Calculated properties

crystal	case	functional	remark	lattice thermal conductivity at 300 K (with only the defect's force-constant change) [W/(m K)]
3C-silicon carbide	Fe_{Si}, charge +1, 1 unpaired electron, no free-carrier scattering, 1e20 defects/cm³	r2SCAN + T-matrix and Boltzmann transport	this method missed its lab check on dopants that give free carriers; the defect's scattering is probably a little low; leaves out scattering by the defect's spin or reorientation; may not be converged in the phonon mesh	365